compound & symmetry & case & theory & result \\
\hline
GaAs & - & gallium–arsenic divacancy (VGa–VAs), charge 0, atom: As with 4 Ga at 2.40 to 2.50 Å, 4.0 Å from the defect & DFT (r2SCAN) & ground-state q_Bader(As) -0.67 e; Bader charge difference Δq of As (defective minus pristine crystal) 0.00 e \\
cubic Ag & Fm-3m, No. 225 & substitutional As on the Ag site at the (111) intrinsic stacking fault & r2SCAN (VASP) & Bader charge on As at the site closest to the fault plane -0.3 e; minimum As–Ag separation for the site nearest the fault plane 2.915 Å; distance of the As atom from its nominal position when occupying the site nearest the fault plane 0.00 Å; Bader charge on As in the bulk-like region far from the fault -0.3 e; smallest arsenic–silver separation well away from the fault 2.916 Å; off-site shift Δr(As) at a site remote from the fault 0.00 Å \\